Computed values

We ran DFT (PBEsol) on TiMo6 [Fmmm, #69] and found that its density of states N(E) averaged over approximately E_F ± 0.2 eV is 0.707 states/eV per atom, its Voigt–Reuss–Hill shear modulus is 105.0 GPa, its Hill Young's modulus E_H is 276.3 GPa, its ν_VRH is 0.316, its longitudinal wave velocity of the polycrystalline aggregate is 6.360 km/s and its transverse elastic wave velocity in the polycrystal is 3.300 km/s.
When Pt3GaO8 [R-3m, #166] is calculated with BEEF-vdW, the density of states N(E) averaged over approximately E_F ± 0.4 eV is 0.612 states/eV per atom.
We ran HSE06 hybrid DFT on Cs2CoS2F [P-3m1, #164] and found that its calculated maximum gap around the Fermi energy is 2.146 eV and its calculated gap between the highest occupied and lowest unoccupied levels is 2.146 eV.
We ran r2SCAN meta-GGA on a neutral missing rhodium atom in Y6RhZn [C2/m, #12] (32-atom cell) and found that its density of states N(E) averaged over approximately E_F ± 0.4 eV is 1.222 states/eV per atom.
When C substituting for N in LaZrN2 [R-3m] (1 in 14) is calculated with r2SCAN meta-GGA, the density of states N(E) averaged over approximately E_F ± 0.4 eV is 0.262 states/eV per atom.
We ran r2SCAN meta-GGA on a neutral Mn vacancy in Cr5MnSi2 [P-4m2] (32-atom cell, from the pure elements) and found that its formation energy E_f is 2.01 eV.
We ran r²SCAN+D3(BJ) on a neutral S vacancy (site 3 of 4) in TaNb2WS8 [Imm2] (24-atom cell) and found that its average outward displacement of the defect's nearest neighbors is 0.154 Å and its max. displacement of host atoms is 0.386 Å.
We ran CAM-B3LYP on a neutral O vacancy (next to 3 Ti and 1 V) in Ti2VO5 [C2/c] (32-atom cell) and found that its calculated maximum gap around the Fermi energy is 3.250 eV, its calculated gap between the highest occupied and lowest unoccupied levels is 3.250 eV, its net spin magnetization integrated over the cell is 12 Bohr magnetons and its highest spin magnetic moment among all atomic sites is 2.230 Bohr magnetons.